DFT results

Compound & Symmetry & Case & Theory & Remark & Result \\
\hline
LaPtNiAl & R3m & - & DFT-PBEsol & - & ρ × λ (directional average) 12.99 10⁻¹⁶ Ω m²; in-plane ρλ product 11.32 10⁻¹⁶ Ω m²; ρλ figure of merit for c-axis transport 18.44 10⁻¹⁶ Ω m²; VRH Poisson's ratio 0.340; longitudinal acoustic velocity (polycrystalline average) 3.989 km s⁻¹; transverse wave speed cT in a polycrystalline solid 1.963 km s⁻¹ \\
Ca2HgO2Cl2 & C2/m & - & evGW@r²SCAN & - & calculated energy gap 6.55 eV \\
In5Ga2P5As2 & R3m & -1.5% biaxial strain in the (0001) plane & DFT-HSE06 & - & average volume per atom 24.4 A^3/atom \\
LuScV2O8 & I-4m2 & - & DFT-PBEsol & - & static dielectric constant ε0 15.8 \\
SrMoF6 & P312 & +1.6% biaxial strain in the (11-20) plane, other dimensions held & DFT-HSE06 & doubtful: the cells may differ in a second way, such as a distortion that only some of them made, so their differences needn't come from the stated change & calculated energy gap 2.36 eV \\
Ir2Si & P-62m & - & DFT-PBEsol & without LO-TO splitting & highest optical phonon frequency at Γ 450 cm⁻¹ \\
Ga3AlN2Sb2 & R3m & - & DFT-r2SCAN & without LO-TO splitting & highest optical phonon frequency at Γ 735 cm⁻¹ \\
CsRbSe & F-43m & - & DFT-PBEsol & doubtful & reciprocal of the direction-averaged inverse hole effective mass 2.024 m_e \\
TaNb3P4O4 & Cm & - & DFT-r2SCAN & - & ρ 4.682 g/cm³; mean NN distance 2.048 Å; lattice parameter a 17.61 Å; b 3.868 Å; c lattice constant 7.140 Å; conventional unit-cell parameter β 109.2 deg \\
Ca3Mg & Pm-3m & - & DFT (LDA) & - & electronic DOS in a window of about ±0.2 eV centered on the Fermi energy 1.274 states/eV per atom; average Fermi velocity 2.921 10⁵ m/s \\
LiOsCl6 & P-1 & - & DFT-r2SCAN & - & average volume per atom 22.8 A^3/atom \\
MgAg2SnS4 & P-42m & - & DFT-r2SCAN & - & heat of formation -0.66 eV/atom \\
TiAg5 & P4/mmm & - & DFT-r2SCAN & doubtful: a missing or small moment may come from starting with too little spin, or none & heat of formation 0.05 eV/atom \\
BaAgN2 & P4/mmm & - & SevenNet-l3i5 (machine-learned potential) & without LO-TO splitting & highest optical phonon frequency at Γ 396 cm⁻¹ \\
orthorhombic SrZrO3 & Pnma & -1% biaxial strain in the (001) plane & HISS & - & calculated energy gap 6.19 eV \\
AgZn2GaO4 & I-42m & - & DFT-PBEsol & - & minimum optical phonon frequency ω_min at the Γ point (imaginary modes negative) 56.13 cm⁻¹ \\